Simulation summary

| crystal | symmetry | system | theory | remark | result |
|---|---|---|---|---|---|
| Pd₂Ti (110) | #139 | - | DFT (r2SCAN) | - | surface energy σ 1.64 J/m² |
| Pb3In2Te3I2 | Cmcm | (001) surface | DFT (r2SCAN) | - | surface energy σ 0.06 J/m² |
| beta-domeykite (tricopper arsenide) | #185 | - | r²SCAN+rVV10 | - | incompressibility 128 GPa |
| WTa₂SiTe₆ | #62 | - | r²SCAN+rVV10 | - | sliding barrier ΔE_slide 2.64 meV Å⁻²; energy barrier for interlayer sliding at the more resistant gap if two exist 2.64 meV Å⁻² |
| GdBaB₄C₄ | #127 | - | DFT (r2SCAN) | - | crystallographic density Dx 5.41 g/cm^3; ΔE vs. competing phases -25 meV/atom; cohesive energy per atom 6.58 eV/atom; electronic density of states at the Fermi level N(EF) 0.11 per eV per atom |
| Al₃MgLiSi₉O₂₄ | #146 | - | hybrid DFT (HSE06) | - | calculated bandgap energy 6.06 eV |
| MoIn₄Ni₈Te₈ (0001) | #194 | - | r²SCAN+rVV10 | - | surface energy σ 0.82 J/m² |
| HfFeTe (110) | #216 | - | HSE06, as a correction to r²SCAN+rVV10 | - | HSE06 ionisation potential (IP) for the lowest-energy facet 3.84 eV; electron affinity (EA) from the HSE06 hybrid functional 2.01 eV |
| RbBiS2 | R-3m | - | r²SCAN+rVV10 | - | modulus of rigidity 25 GPa; Young's modulus E 63 GPa |
| Al₂Zn₃S₆ | #5 | - | DFT (r2SCAN) | - | modulus of rigidity 33 GPa; Young's modulus E 83 GPa |
| PbSn₃S₄O₁₆F₈ | #1 | - | hybrid DFT (HSE06) | - | calculated bandgap energy 3.42 eV |
| RuCa₃₉O₄₀ | #83 | - | DFT (r2SCAN) | - | average volume per atom 13.6 Å³ per atom |
| HfRbAsS | #59 | - | DFT (r2SCAN) | - | magnetic moment per atom 0.00 μB per atom |
| MoTi₁₅Pb₈O₄₀ (010) | #8 | - | DFT (r2SCAN) | perhaps lowered by a distortion | surface energy σ 1.22 J/m² |
| Ba2HfO4 | I4/mmm | - | DFT (r2SCAN) | - | electronic contribution to the dielectric constant from r2SCAN 4.07 |
| Sn₈Fe₉Mn₃ | #166 | - | DFT (r2SCAN) | the magnetic order is undecided | magnetic moment per atom 1.62 μB per atom |
| GdLi₃I₆ | #12 | - | hybrid DFT (HSE06) | - | calculated bandgap energy 3.83 eV |
| Co₁₆Si₁₅P | #146 | - | DFT (r2SCAN) | - | crystallographic density Dx 6.89 g/cm^3; ΔE vs. competing phases 24 meV/atom; cohesive energy per atom 5.12 eV/atom; electronic density of states at the Fermi level N(EF) 0.16 per eV per atom |
| Pt₃Ta (100) | #11 | slab: large | the study of adsorption in BEEF-vdW (on RPBE's structures) | - | BEEF-vdW ensemble uncertainty in the C adsorption energy 0.36 eV; BEEF-vdW ensemble uncertainty in the O adsorption energy 0.22 eV; BEEF-vdW ensemble uncertainty in the adsorption energy difference between C and O 0.53 eV |
| HfVOs | Imma | - | DFT (r2SCAN) | - | crystallographic density Dx 14.35 g/cm^3; ΔE vs. competing phases 31 meV/atom; cohesive energy per atom 6.92 eV/atom; electronic density of states at the Fermi level N(EF) 0.82 per eV per atom |
| MoHf₁₅Ge₁₆ | #8 | - | DFT (r2SCAN) | the magnetic order is undecided | largest local moment 0.35 μ_B; Js 0.01 T; modulus of the electron spin polarization P(EF) 3 %; magnetic energy difference ΔE = E_other − EFM (lowest-energy other order) 0.0 meV per magnetic atom |
| RhScTe (110) | #216 | - | r²SCAN+rVV10 | - | surface energy σ 1.30 J/m² |
| ThTcCoSi2 | I-4m2 | - | DFT (r2SCAN) | - | modulus of rigidity 86 GPa; Young's modulus E 219 GPa |
| Al₄Zn₂Cu₃Pd₃ | #164 | - | DFT (r2SCAN) | - | crystallographic density Dx 7.68 g/cm^3; ΔE vs. competing phases 48 meV/atom; cohesive energy per atom 3.94 eV/atom; electronic density of states at the Fermi level N(EF) 0.24 per eV per atom |
| Ta₄Hf₃Ba₈O₂₄ (101) | #139 | - | DFT (r2SCAN) | - | surface energy σ 1.06 J/m² |
| Sn3WTeSe4 | Pc | - | HSE06+D3 | - | formation energy -0.46 eV/atom |
| SnGa₂ZnLi₄O₈ | #96 | - | r²SCAN+rVV10 | - | magnetic moment per atom 0.00 μB per atom |
| GaZnRh₄CsAs₂ | #123 | - | DFT (r2SCAN) | - | average volume per atom 19.4 Å³ per atom |
| Sc₃₁CuSe₃₂S₁₆ (100) | #12 | - | DFT (r2SCAN) | - | surface energy σ 1.18 J/m² |
| orthorhombic calcium zirconate | #62 | - | evGW0 from r²SCAN | - | minimum vertical QP gap in eigenvalue-only self-consistent GW with fixed W (evGW0) 6.58 eV |
| Al₂V₅C₃ (011̄2) | #166 | - | DFT (r2SCAN) | - | vacuum work function 4.28 eV |
| Li17EuTa18O35N | Cm | - | DFT (r2SCAN) | the magnetic order is undecided | largest local moment 6.46 μ_B; Js 0.12 T; magnetic energy difference ΔE = E_other − EFM (lowest-energy other order) 0.0 meV per magnetic atom |